| Crystal | System | Method | Remark | Result |
|---|---|---|---|---|
| In-Ga-Zn oxide (amorphous, 1:4:1 metal atomic ratio) | Ga atom (bonded to 4 O; 3.34 Å from the defect) at an O vacancy with one H 2.6 Å away (charge -1; as H on metal; the missing O was bonded to 1 In and 2 Ga; the metals nearest to the vacant site are Ga at 1.4 Å, In at 1.9 Å, Ga at 2.1 Å, Zn at 3.1 Å and Ga at 3.4 Å) | DFT (r2SCAN) | such values missed their lab check; a learned potential made the glass; metals trap two of the electrons, and in HSE06 such forms are almost never as stable as charge +1 | quadrupole coupling C_Q of ⁷¹Ga -15.9 MHz; field-gradient asymmetry η 0.85 |
| In-Ga-O in the amorphous phase (In:Ga at. ratio 2:1) | Ga atom (bonded to 4 O; 2.60 Å from the defect) at interstitial H (charge -1; as a hydroxyl; nearest metals In at 2.5 Å, Ga at 2.6 Å, In at 2.6 Å, In at 2.7 Å and In at 3.3 Å) | HSE06 on r2SCAN geometries | such values missed their lab check; a learned potential made the glass; metals trap two of the electrons, and in HSE06 such forms are almost never as stable as charge +1 | quadrupole coupling C_Q of ⁷¹Ga 16.0 MHz |